DFT results

Within DFT (PBE), GeO4Sn [Pmn2_1] (under uniaxial strain of +0.5% in the [100] direction) is found to have a longest Sn bond length in the first coordination shell of 2.099 Å and a mean ε_trans of -0.175 %.
GeO8SiSn2 [Pmmm] (under uniaxial strain of +1% in the [100] direction) was studied in DFT (r2SCAN), where its longest Sn bond length in the first coordination shell equals 2.062 Å and its mean ε_trans equals -0.345 %.
AgAu2CuSn2 [Cmcm] was studied in DFT (PBE), where its longest Sn bond length in the first coordination shell equals 3.123 Å.
Within DFT (r2SCAN), Sn2S3Se [Imm2] (+1.5% biaxial strain in the (001) plane) is found to have a longest Sn bond length in the first coordination shell of 2.719 Å and a strain perpendicular to the (001) plane of -1.356 %.
Within DFT (PBEsol), TiSnSe4 [Imma] (-2.25% biaxial strain in the (001) plane) is found to have a longest Sn bond length in the first coordination shell of 2.769 Å and a strain perpendicular to the (001) plane of 1.825 %.
Within DFT (PBE), Ag2Cu3InSn2 [Pm] (under uniaxial strain of +2% in the [010] direction) is found to have a longest Sn bond length in the first coordination shell of 3.106 Å and a mean ε_trans of -0.710 %.
Pt3Zn3Sn2 [Pmm2] (-0.8% uniaxial strain along [100]) was studied in DFT (PBEsol), where its longest Sn bond length in the first coordination shell equals 3.349 Å and its mean ε_trans equals 0.505 %.
Within DFT (r2SCAN), CSi5Sn2 [Cmm2] is found to have a longest Sn bond length in the first coordination shell of 2.545 Å.
Cu3Ni3Sn2 [Pm] (under biaxial strain of -1.5% in the (001) plane) was studied in DFT (PBE), where its longest Sn bond length in the first coordination shell equals 2.786 Å and its strain perpendicular to the (001) plane equals 1.800 %.
CdISbSn [Pmmn] (at a pressure of 1 GPa) was studied in PBE+D3(BJ), where its longest Sn bond length in the first coordination shell equals 3.430 Å and its (V − V_0)/V_0 equals -2.918 %.
SnSiO4 [P21] (+0.5% biaxial strain in the (010) plane) was studied in DFT (PBEsol), where its longest Sn bond length in the first coordination shell equals 2.178 Å and its strain perpendicular to the (010) plane equals -0.129 %.
GeO8Sn3 [Immm] (under uniaxial strain of -0.75% in the [010] direction) was studied in DFT (PBE), where its longest Sn bond length in the first coordination shell equals 2.107 Å and its mean ε_trans equals 0.110 %.
PbSSeSn [Pm] (under uniaxial strain of -1.5% in the [010] direction) was studied in rev-vdW-DF2, where its longest Sn bond length in the first coordination shell equals 2.799 Å.
Within DFT (PBEsol), Sn5Si3 [P1] is found to have a longest Sn bond length in the first coordination shell of 3.108 Å.
Within DFT (r2SCAN), GeS6SiSn [Cc] (under biaxial strain of -2% in the (001) plane) is found to have a longest Sn bond length in the first coordination shell of 2.445 Å and a strain perpendicular to the (001) plane of 1.752 %.
Ge4Si7Sn3 [Cm] (under biaxial strain of +3.6% in the (010) plane) was studied in DFT (PBE), where its longest Sn bond length in the first coordination shell equals 2.882 Å and its strain perpendicular to the (010) plane equals -1.465 %.
Within DFT (PBEsol), CuIn2Sn2 [C2/c] (-3% uniaxial strain along [010]) is found to have a longest Sn bond length in the first coordination shell of 3.337 Å.
Within rev-vdW-DF2, O8Sn7Zn [Cm] (under uniaxial strain of +2% in the [100] direction) is found to have a longest Sn bond length in the first coordination shell of 2.392 Å and a mean ε_trans of -0.466 %.
Within DFT (r2SCAN), Ag3Cu3Sn2 [Pmm2] (under biaxial strain of +2% in the (001) plane) is found to have a longest Sn bond length in the first coordination shell of 3.083 Å and a strain perpendicular to the (001) plane of -2.298 %.
Within DFT (PBEsol), Au3Cu3Sn2 [Amm2] (under uniaxial strain of +1.5% in the [100] direction) is found to have a longest Sn bond length in the first coordination shell of 3.109 Å and a mean ε_trans of -0.748 %.
Within DFT (PBE), CSnTeZn [I2_12_12_1] is found to have a longest Sn bond length in the first coordination shell of 2.227 Å.
Within DFT (PBEsol), NiSn [Pnma] (under uniaxial strain of -1.5% in the [001] direction) is found to have a longest Sn bond length in the first coordination shell of 2.676 Å and a mean ε_trans of 0.495 %.
Within DFT (r2SCAN), Ge3N8Sn3 [C2] (under uniaxial strain of +0.5% in the [100] direction) is found to have a longest Sn bond length in the first coordination shell of 2.072 Å and a mean ε_trans of -0.120 %.
Within DFT (PBE), S4SnTi [Imma] (under uniaxial strain of -0.5% in the [001] direction) is found to have a longest Sn bond length in the first coordination shell of 2.630 Å and a mean ε_trans of 0.146 %.